## Se vacancy with added H near the interface of amorphous HfO2 on monolayer WSe2, within 1L WSe2, 1.6 Å away from interface no. 1
TASK results
remark: one site in one model; one charge is only metastable; the same calculation in HSE06 missed its lab check
thermodynamic charge transition level ε(-1/-2) relative to the valence band maximum of monolayer WSe2: 1.82 eV
thermodynamic charge transition level ε(-2/-3) relative to the valence band maximum of monolayer WSe2: 2.12 eV